First-principles data

transition-state theory on ωB97M-V//r²SCAN+rVV10 predicts that the reaction O-H* + Hf(NO3)4 → O-Hf(NO3)3* + HNO3 at a full inhibitor layer of acetic acid (bound by AcOH + OH* → C2H3O2* + H2O; 6.7 per nm²), less one molecule per cell, on amorphous HfO2 surface bearing 6.7 OH groups per nm² (1.19 nm² slab cell, gas phase at 10 Pa) (remark: not checked against measurements; a surface atom is drawn up, over an unknown barrier; from a constrained structure, not a true saddle; one patch of a glass that a learned potential made; with estimated vibrations) has a kB T² d ln k/dT for the reaction from the adsorbed state at 250 °C of 1.17 eV, a lg(k/s⁻¹) for the reaction starting from the adsorbed state, 250 °C of 1.8, a log10 of the rate constant of the reverse reaction in s⁻¹ at 250 °C of 9.0 and a lg of the reactive collision probability at the surface at 250 °C of -3.3. r²SCAN+rVV10 gives the reaction [C4H9S]* + GaCl3 → Cl* + [C4H9S]GaCl2 at a full inhibitor layer of butanethiol (bound by BuSH → C4H9S* + ½ H2; 5.6 per nm²), less one molecule per cell, on bare TiN(100) slab (surface cell area 1.78 nm²) (remark: not checked against measurements; the reference layer relaxed to a lower form) an E(separated products) − E(separated reactants) of 0.01 eV.